Simulation summary

According to r2SCAN+rVV10, the ligand transfer O* + Hacnac → O-H* + acnac* (acnac = 4-iminopent-2-en-2-olate), which hands acnac to a top Zn atom (originally bonded to 3 O) on adsorbate-free wurtzite ZnO(101̄0) (1.34 nm^2 surface supercell) (remark: not checked against measurements) has an adsorption energy before reaction (negative if bound) of -1.87 eV, a reaction energy relative to the separated reactants of -1.68 eV and a reaction energy (from the separated reactants to the product, in the surface's lowest form found) of -2.20 eV.
According to rev-vdW-DF2, oxygen interstitial in the subsurface region of Cu(111) (O adlayer at 15.8 at./nm² (8 at./cell), most weakly held atom buried at its energetically preferred site 2.15–4.3 Å down, rest of the layer still on the surface) (remark: metastable, as a structure with a displaced host atom lies over 1 eV lower) has a maximal host-lattice displacement u_max produced jointly by all O atoms in the cell of 0.35 Å and a host-lattice strain energy per cell due to all O atoms of 1.07 eV.
At the r2SCAN-D4//ωB97X-D3(BJ) level, electron-impact ion-pair formation from gas-phase AsH(OH) yielding AsH⁺ and OH⁻ (remark: not checked against measurements) shows a thermodynamic energy threshold E_thr at 0 K of 11.41 eV.
At the CCSD(T)//ωB97X-D3(BJ) level, gaseous COBr2 (name: carbonyl bromide) (remark: not checked against measurements) shows an adiabatic ionisation energy (cation relaxes to weakly associated fragments) of 10.42 eV, a vertical electron affinity of 0.10 eV, an adiabatic electron affinity (EA_a) of 1.84 eV and an anion vertical electron detachment energy (VEDE) of 3.67 eV.
According to B3LYP-D4/C-PCM, OH⁻ attack on a Si(OH)₃-OSi(OH)₃ cluster representing SiO₂ with Si–O bond rupture in aqueous medium (4 additional explicit water molecules, 1 M etchant, associative mechanism) (remark: this method missed its lab check) has a Gibbs energy change at 25 °C on going from the structure at the foot of the ωB97M-V barrier to the one at its top of 76.0 kJ/mol.
At the r2SCAN+rVV10 level, double vacancy of adjoining Mo and S sites in an unsupported 2H-phase MoS₂ monolayer shows a most stable charge state for EF at midgap of 0.00 e.
According to PBEsol ΔSCF on HSE06 geometries, an O atom (bonded to 2 Si at 1.58 to 1.82 Å with an angle of 89°; 2.4 Å from the defect's centre; 2.3 Å into the amorphous SiO2 from the interface) at interstitial O (charge -2; 4.1 Å into the amorphous SiO2 from the interface) in a stack of o-HfO₂(100) on a-SiO₂ (remark: atoms' shifts narrowly missed their lab check; one small model of the interface; atoms move off their sites; includes this model's interface dipole) has a final-state term of ΔEB(O 1s) relative to the mean EB inside defect-free orthorhombic HfO₂ of 1.17 eV.
At the r²SCAN level, a substitutional carbon impurity at the oxygen site (CO) in monoclinic HfO₂ (charge +3, at a 3-fold site of O, C1 symmetry, local vibrational mode: the 2nd highest of 2, an asymmetric O-C-O stretch) (remark: its lab check passed, but had no case like this) shows a ¹²C→¹³C isotope shift of the harmonic frequency for the defect's C atom of -23.0 cm^-1 and a ¹⁶O → ¹⁸O isotope shift of the harmonic frequency for an O atom 1.41 Å from the defect C atom of -13.3 cm^-1.